Simulation summary

At the DFT-r2SCAN level, rhombohedral Be17 Zr2 (#166) shows a magnetic moment of 0.00 μB/atom.
At the r2SCAN+rVV10 level, tetragonal Ba2 Cu1 O3 Sc1 Te1 (#129) shows a magnetic moment of 0.00 μB/atom.
At the rev-vdW-DF2 level, trigonal Bi4 Sn1 Te7 (#164) shows a magnetic moment of 0.00 μB/atom.
At the DFT-r2SCAN level, Ti5ON4 (Immm) shows a magnetic moment of 0.00 μB/atom.
At the r2SCAN+U level, monoclinic Ba2 Co1 O4 (#14) shows a magnetic moment of 0.00 μB/atom.
At the DFT-r2SCAN level, tetragonal Ge1 Mo1 W2 (#129) shows a magnetic moment of 0.00 μB/atom.
At the r2SCAN+rVV10 level, trigonal C1 I2 Y2 (#165) shows a magnetic moment of 0.00 μB/atom.
According to r2SCAN+rVV10, SrIrF6 (R-3) (remark: the magnetic order is undecided) has a magnetic moment of 0.12 μB/atom.
According to DFT-r2SCAN, Cu2Nb3O10 (Pbcn) (remark: the magnetic order is undecided) has a magnetic moment of 0.20 μB/atom.
At the DFT-HSE06 level, monoclinic diniobium pentoxide (#15) shows a magnetic moment of 0.00 μB/atom.
According to DFT-r2SCAN, hexagonal Al1 N3 Ta2 (#194) has a magnetic moment of 0.00 μB/atom.
At the r2SCAN+U+rVV10 level, MnP4O11 (Cmme) (remark: the magnetic order is undecided) shows a magnetic moment of 0.31 μB/atom.
According to DFT-HSE06, rhombohedral Ca3 O1 Si1 (#166) has a magnetic moment of 0.00 μB/atom.
According to r2SCAN+rVV10, MgInO(PO4) (P-1) has a magnetic moment of 0.00 μB/atom.
At the r2SCAN+rVV10 level, Ti3NbCd2AlPbC2 (R-3m) shows a magnetic moment of 0.03 μB/atom.
At the r2SCAN+rVV10 level, triclinic Cs1 I5 Th2 (#1) shows a magnetic moment of 0.00 μB/atom.
According to DFT-r2SCAN, orthorhombic gallium(II) oxide (#41) has a magnetic moment of 0.00 μB/atom.
At the r2SCAN+U level, triclinic Co1 Li2 Ni1 O4 (#2) shows a magnetic moment of 0.00 μB/atom.
According to r2SCAN+U, monoclinic Cr3 Ga5 O12 (#11) (remark: the magnetic order is undecided) has a magnetic moment of 0.15 μB/atom.
According to DFT-r2SCAN, Sr2Cu3NbO6 (P63/mcm) has a magnetic moment of 0.00 μB/atom.
According to r2SCAN+rVV10, monoclinic Cu1 Na2 Se4 V1 (#5) has a magnetic moment of 0.00 μB/atom.
According to r2SCAN+U, rhombohedral tricalcium tungstate (#146) has a magnetic moment of 0.00 μB/atom.
At the r2SCAN+rVV10 level, tetragonal Na2 P8 Rb1 Ta1 (#126) shows a magnetic moment of 0.00 μB/atom.
According to DFT-r2SCAN, rhombohedral Nd2 O5 Sr2 (#166) (remark: 4f moments left out) has a magnetic moment of 0.00 μB/atom.